Compound; Symmetry; Case; Functional; Remark; Result
beta-Li₃O₄Ta; -; under uniaxial strain of -3% in the [100] direction; r2SCAN; doubtful; electron band mass 1.85 m_0
Cd5Cu; Pmmm; -; r2SCAN; -; enthalpy of formation 0.0 eV per atom
CuInSbTe₄; Imma; -; PBEsol+D3(BJ); doubtful: it includes the strain energy of another functional's geometry; enthalpy of formation 0.0 eV per atom
Mo₂S₂SeTe; -; two-dimensional (2D) nanosheet, strained +2.4% along both in-plane axes; HSE06; doubtful; EA 4.5 eV
Ga₃Ir₂Pt; P4/mmm; -; HSE06; doubtful: it includes the strain energy of another functional's geometry; enthalpy of formation -0.6 eV per atom
Al₅Rh₄Ti; P4/mmm; -0.75% equibiaxial strain in (001); WC; -; calculated E_g 0.0 eV
Ge3S2Te4; P3m1; -0.5% biaxial strain in the (0001) plane; rev-vdW-DF2; -; "density of electronic states g(E) within roughly 0.2 eV on either side of the Fermi level 0.730 states/eV per atom; strain energy 0.441 meV/atom; average in-plane normal stress (+ tensile, − compressive) -0.538 GPa"
Bi₂GdNi; P4/nmm; -; r2SCAN; -; total magnetic moment per atom 1.8 μ_B/atom
CrHgTe4; P2/m; -; PBEsol; -; "density of electronic states g(E) within roughly 0.4 eV on either side of the Fermi level 0.506 states/eV per atom; maximum atom-resolved spin moment 2.632 μB"
PuO; R-3m; +2.4% uniaxial strain along [1-100]; PBEsol; -; total magnetic moment per atom 0.0 μ_B/atom
LaO₃Y; R3̄; ordered R3̄ structure with 50% unlike-atom pairs; PBEsol; -; atomic volume 16 Å^3/atom
BaScB2O6; R-3; -; MACE-MPA-0 (machine-learned potential); -; atomic volume 14 Å^3/atom